{"formula": "orthorhombic Sr2Bi2O7", "sg": "Imma", "case": "bismuth self-interstitial", "xc": "r2SCAN with HSE06 band edges", "luminescence band width at 300 K for capture of a hole by the defect with charge +4 [eV]": 0.36}
{"formula": "hexagonal BaAl(BO3)F2 (BABF)", "sg": "P-62c", "case": "vanadium substitutional on aluminum", "xc": "r2SCAN with HSE06 band edges", "emission bandwidth at 300 K for electron capture by a center of charge +1 [eV]": 0.87}